{"formula": "the aqueous cleavage of the Si-N bond of Si(OH)-NH at a corner of the cage Si4(NH)6, whose other corners bear H (a cluster model of silicon nitride) by HF2⁻", "case": "3 further explicit waters, etchant at 1 mol/L, direct path with no adduct", "xc": "r²SCAN-D4/SMD//B3LYP-D4", "remark": "this method missed its lab check", "ΔG of the reactant complex vs. separated reactants (25 °C) [kJ/mol]": -0.3, "Gibbs energy of activation Δ‡G at 25 °C referenced to the separated reactants (Si–F bond making, Si–N bond breaking) [kJ/mol]": 27.3, "Gibbs energy ΔG of the post-reactive complex relative to the reactants at infinite separation (25 °C) [kJ/mol]": -112.1}
{"formula": "neutral hydrolysis of the Si-O bond in the silicon oxynitride cluster model Si(OSiH3)2(NH2)-OSiH3 in water", "case": "associative mechanism, in pure water, 3 extra water molecules treated explicitly", "xc": "r²SCAN-D4/SMD//B3LYP-D4", "remark": "this method missed its lab check", "ΔG of the reactant complex vs. separated reactants (25 °C) [kJ/mol]": 20.7, "ΔG‡(TS1) relative to separated reactants (Si–O formation + 3 H transfers, 25 °C) [kJ/mol]": 64.3, "Gibbs free energy change for forming the intermediate adduct from the separated reactants at 25 °C [kJ/mol]": -12.9, "ΔG‡ of the second TS (Si–O scission with H transfer, 25 °C) measured from the separated reactants [kJ/mol]": 60.5, "Gibbs energy ΔG of the post-reactive complex relative to the reactants at infinite separation (25 °C) [kJ/mol]": -2.2}